MACE-MPA-0+D3(BJ) (machine-learned potential) predicts that the (11-20) ordered Mg0.5Cd0.25Zn0.25O surface [P3m1, no. 156] (6.6 Å thick film) has a surface energy σ of 1.27 J/m².
PBE gives the (001) TiSiGe surface [P2/c, no. 13] (12.0 Å thick film) (remark: doubtful: it includes the strain energy of another functional's geometry) a surface energy σ of 1.60 J/m².
PET-OMAD-S (machine-learned potential) gives the (11-20) SrSi2 surface [P-3m1, no. 164] (7.9 Å thick film) a surface energy σ of 0.66 J/m².
PBEsol predicts that the (010) TiPdSi2 surface [P21/m, no. 11] (7.0 Å thick film) has a surface energy σ of 1.57 J/m².